With r2SCAN+SOC, we obtain for BaPdN in P4_2/mmc a density of states within about 0.2 eV of the Fermi level of 0.421 states/eV per atom.

Calculations on Ru3Al5 in P4mm with MS-B86bl yield a density of states within about 0.2 eV of the Fermi level of 0.573 states/eV per atom.

Calculations on Hf2Pd3Ag in P4mm with BEEF-vdW yield a density of states within about 0.2 eV of the Fermi level of 0.379 states/eV per atom.

Calculations on Hf4N in Cmmm (lattice parameters set to Ti4N values) with LDA yield a density of states within about 0.2 eV of the Fermi level of 0.584 states/eV per atom.

With LDA, we obtain for Zr2V3Mn in R-3m a density of states within about 0.2 eV of the Fermi level of 1.163 states/eV per atom.

Calculations on molybdenum diphosphide in Cmc2_1 ((100)-plane biaxial strain: -1%) with vdW-DF3-opt1 yield a density of states within about 0.2 eV of the Fermi level of 0.176 states/eV per atom, an energy relative to the unstrained cell of 3.800 meV/atom and a mean in-plane stress, positive in tension of -4.174 GPa.

Calculations on LaPdSi in I4_1md with HSE06 yield a density of states within about 0.2 eV of the Fermi level of 0.449 states/eV per atom.

With r2SCAN, we obtain for Y2GeS in R-3m a density of states within about 0.2 eV of the Fermi level of 0.197 states/eV per atom and a mean Fermi velocity of 5.019 10⁵ m/s.

With HSE06, we obtain for LaNi2P2 in I4/mmm (under 6 GPa pressure) a density of states within about 0.2 eV of the Fermi level of 0.265 states/eV per atom.

With HSE06, we obtain for CaRh2GaSi in I4mm (under 10 GPa pressure) a density of states within about 0.2 eV of the Fermi level of 0.319 states/eV per atom.

Calculations on SrLuPt2Ga2 in P-3m1 with PBEsol yield a density of states within about 0.2 eV of the Fermi level of 0.522 states/eV per atom, a shear modulus (Hill average) of 31.43 GPa, a Young's modulus (Hill average) of 83.85 GPa, an elastic constant C11 of 162.3 GPa, an elastic constant C12 of 89.85 GPa and an elastic constant C13 of 52.89 GPa.

With AM05, we obtain for Ru3Si in Fm-3m a density of states within about 0.2 eV of the Fermi level of 1.398 states/eV per atom, a mean Fermi velocity of 2.370 10⁵ m/s, a spin polarisation near the Fermi level of 8.42 % and a largest spin moment on one atom of 0.911 μB.

Calculations on Ru2AlCu in R-3m with PBEsol yield a density of states within about 0.2 eV of the Fermi level of 0.979 states/eV per atom, a mean Fermi velocity of 2.587 10⁵ m/s, a shear modulus (Hill average) of 76.12 GPa, a Young's modulus (Hill average) of 205.1 GPa, an elastic constant C11 of 350.6 GPa and an elastic constant C12 of 177.2 GPa.

With GFN1-xTB (tight binding), we obtain for titanium monoselenide in P-6m2 (lattice parameters set to TiS values) a density of states within about 0.2 eV of the Fermi level of 2.080 states/eV per atom and a mean Fermi velocity of 0.638 10⁵ m/s.

Calculations on tin diselenide in P6_3/mmc with PBEsol+D3(BJ) yield a density of states within about 0.2 eV of the Fermi level of 0.390 states/eV per atom and an energy relative to the octahedral (1T) structure of 175.3 meV/atom.

With r2SCAN, we obtain for Ba2AuCu2 in R-3m (remark: doubtful) a density of states within about 0.2 eV of the Fermi level of 0.648 states/eV per atom.

Calculations on CoNiGeSi in Pmc2_1 with HSE06 yield a density of states within about 0.2 eV of the Fermi level of 0.151 states/eV per atom.

With r2SCAN, we obtain for MnNiIrPt in Pmmm (lattice parameters set to VNiIrPt values) a density of states within about 0.2 eV of the Fermi level of 0.890 states/eV per atom, a mean Fermi velocity of 3.376 10⁵ m/s, a spin polarisation near the Fermi level of 34.59 % and a largest spin moment on one atom of 3.593 μB.

With N12, we obtain for SnCd3SeTe3 in R3m a density of states within about 0.2 eV of the Fermi level of 0.046 states/eV per atom.

With r2SCAN, we obtain for VTiSiC3 in P3m1 (under 6 GPa pressure) a density of states within about 0.2 eV of the Fermi level of 0.390 states/eV per atom.

Calculations on Y2RuNi3 in R-3m with rVV10 yield a density of states within about 0.2 eV of the Fermi level of 0.969 states/eV per atom.

Calculations on molybdenum ditelluride in Pnnm with optB88-vdW yield a density of states within about 0.2 eV of the Fermi level of 0.502 states/eV per atom.

Calculations on Hf2IrRh in Fm-3m (lattice parameters set to Y2IrRh values) with PBEsol yield a density of states within about 0.2 eV of the Fermi level of 0.913 states/eV per atom, a mean Fermi velocity of 4.641 10⁵ m/s, a Drude plasma energy (mean over directions) of 5.590 eV and a resistivity times mean free path, ρλ (mean over directions) of 8.018 10⁻¹⁶ Ω m².

Calculations on RuB in P-6m2 (-2% biaxial strain in the (10-10) plane) with SG4 yield a density of states within about 0.2 eV of the Fermi level of 0.288 states/eV per atom, a mean Fermi velocity of 6.520 10⁵ m/s, an energy relative to the unstrained cell of 19.08 meV/atom and a mean in-plane stress, positive in tension of -15.57 GPa.